DFT results

Compound	Symmetry	Method	G [GPa]	Elastic modulus [GPa]	measured
TmFe3Si2	Pmmn	DFT-r2SCAN	67	170	-
rock-salt TiN	Fm-3m	r2SCAN+rVV10	206	504	shear modulus 192 GPa (cubic), Young's modulus 350 GPa
CeAuZn	Pnma	DFT-r2SCAN	24	65	-
ZnMnTeO6	P-31c	DFT-r2SCAN	67	175	-
CaNiAl9	P63/mmc	DFT-r2SCAN	41	106	-
Cu2Mg(PO4)2	P1	r2SCAN+U+rVV10	52	132	-
LaRhPt2	R-3m	DFT-r2SCAN	55	149	-
ThNb2O7	Cmcm	DFT-r2SCAN	57	156	-
RhCu4	R-3m	DFT-r2SCAN	71	189	-
TlLaP2S6	P21/c	DFT-r2SCAN	12	31	-
AgTa2Te4	Pm	DFT-r2SCAN	25	65	-
Ti5Co6Cu	P-3m1	DFT-r2SCAN	82	211	-
Ba3Nb4O13	C2/c	DFT-r2SCAN	12	32	-
Sc3Ir2Cu	Cmmm	DFT-r2SCAN	61	160	-
Nd5Te7	C2/m	DFT-r2SCAN	23	59	-
Y3Zn3Al2	Cmcm	DFT-r2SCAN	42	105	-
Ge3Te2Se	P-3m1	DFT-r2SCAN	47	110	-
Y2MgSe4	Fd-3m	DFT-r2SCAN	21	57	-
B2 ZrRu	Pm-3m	DFT-r2SCAN	89	231	-
NbW7Se16	P-6m2	r2SCAN+rVV10	37	90	-
Sc6Bi5Te	C2/m	r2SCAN+rVV10	39	99	-
Fe2Co5	C2/m	DFT-r2SCAN	112	284	-
Er2Cu3In5	Cmc21	DFT-r2SCAN	41	105	-
In4S3	Pnnm	r2SCAN+rVV10	20	50	-